Simulation summary

| crystal | symmetry | theory | calculated band gap [eV] |
|---|---|---|---|
| Tl$_{2}$CuBr$_{4}$ | P4/mmm | HSE06 hybrid DFT | 1.7 |
| Sn2PoSe6 | C2/m | HSE06 hybrid DFT | 1.1 |
| HfSbTe | Immm | HSE06 hybrid DFT | 0.0 |
| 2H-LiTaS$_{2}$ | P6$_{3}$/mmc | HSE06 hybrid DFT | 1.1 |
| CaMnOS | Pnma | HSE06 hybrid DFT | 3.7 |
| Sc$_{4}$Ti$_{3}$O$_{12}$ | P1 | GW (G0W0 from r2SCAN) | 4.8 |
| Sb3O4F | P21/c | HSE06 hybrid DFT | 4.0 |
| C$_{10}$H$_{9}$ClN$_{2}$O | P$\bar{1}$ | r2SCAN+rVV10 | 3.2 |